{"compound": "parallel-plate capacitor of wurtzite-type Zn0.67Mg0.33O(0001) with both Ir(111) plates grounded", "system": "8 cation planes thick, ordered alloy with zigzag chains of the rarer cation, fcc Ir strained to fit the film, abrupt single-domain model, at the interface that the polarization points away from", "method": "r2SCAN+rVV10", "remark": "not checked against measurements", "distance from the film's outermost cations to the electrode's first plane [Å]": 2.70, "buckling of the electrode's first plane [Å]": 0.14, "Bader charge of the nearer half of the electrode [e/nm²]": 2.15, "mean Bader charge of the film's outermost O [e]": -1.25, "greatest height of the film's O beyond its outermost cations [Å]": 0.58}
{"compound": "CH2CNC adsorbed on Co/Si-terminated CoSi(100)", "method": "RPBE//rev-vdW-DF2", "remark": "the same calculation in rev-vdW-DF2 missed its lab check", "formation energy (against CH4(g), NH3(g) and H2(g)) [eV]": 5.46}
{"compound": "cubic AlRu", "space_group": "Pm-3m, #221", "system": "Au diffusion by exchange with a vacancy, replacing ruthenium, paired with a vacancy on the Ru sublattice, rich limits from elemental solids or vacancy formation energy falling to zero, secondary compounds ignored", "method": "RPBE on r2SCAN geometries", "remark": "the same calculation in r2SCAN missed its lab check; an upper bound; diffusion in real samples may be far faster", "activation energy of diffusion with equilibrium vacancies (Ru-rich) [eV]": 3.69, "activation energy of diffusion with equilibrium vacancies (Al-rich) [eV]": 2.43}
{"compound": "otherwise H-saturated Si(110)", "system": "reaction GeH4(g) → GeH3* + H* (dissociative adsorption; GeH3 goes to the Si atom and H to the Ge atom) at two bonded surface atoms (bare Si and bare Ge), 1.25 nm² supercell", "method": "HSE06-D3(BJ)//r2SCAN+rVV10", "remark": "r2SCAN+rVV10 missed its lab check on barriers; a lower path may exist; one fragment hasn't reached its own site", "activation barrier (from the adsorbed state) [eV]": 0.57, "transition-state energy (relative to the separated reactants) [eV]": 0.10, "overall barrier (largest rise from any state to a later one) [eV]": 0.57}